Formula & Case & Theory & Remark & Result \\
\hline
amorphous SiO2 with 1.4 free OH per nm² & etch step (*O)3Si(OH) + HF(g) + NH3(g) → (*O)3SiF + H2O(g) + NH3(g) (HF replacing OH, with NH3 as the proton's relay), at the Si that starts bonded to O at 1.62, O at 1.64, O at 1.64 and O at 1.66 Å, whose 1.62 Å bond breaks, 1.45 nm² cell & r²SCAN+rVV10 & one patch of a glass that a learned potential made; one site of one small amorphous model; other bonds change too; the surface is metastable, as it has a lower form & slab HOMO energy vs. vacuum after reaction, with any gas-phase product removed -8.05 eV; vacuum-aligned lowest unoccupied level of the product slab, free of gaseous products -2.21 eV; shift in the out-of-plane dipole per cell relative to the pre-step surface (positive toward vacuum, after reaction and loss of any volatile product) -0.01 e Å \\
otherwise passivated Si(111):H surface & reaction CH3* + H* → CH4(g) (recombinative desorption) at two neighbouring top atoms (Si-CH3 and Si-H), 1.15 nm² surface cell & r²SCAN+rVV10 & a state with two lone dangling bonds may have a lower, spin-polarized form; its k-points omit Γ, so the gap may be too wide & energy of the slab's highest occupied state with respect to vacuum after reaction and desorption of any gaseous byproduct -5.03 eV; lowest unoccupied energy level of the product slab with respect to vacuum, without any gaseous by-product -3.98 eV \\